Computed values

## H_i in low-density a-InGaZnO4 (ρ = 5.24 g/cm³), 168-atom model no. 7
HSE06 (relaxed in HSE06) results
remark: a learned potential made the glass; not checked against measurements; the RPA puts such levels lower in energy
energy below the CB edge at which the formation energies of the most stable +1 site and the most stable -1 site cross (hydride only for charge -1): -0.58 eV
depth of the thermodynamic transition level ε(+1/-1) below the CBM, using the most stable site for each charge: -0.05 eV